First-principles data

trigonal Ga₆As₂PSb₃ (P31m) was studied in r²SCAN+rVV10 (remark: doubtful: it includes the strain energy of another functional's geometry), where its enthalpy of mixing ΔH_mix from the P3m1 end members Ga₂AsSb and Ga₂PSb equals -1.564 meV/atom.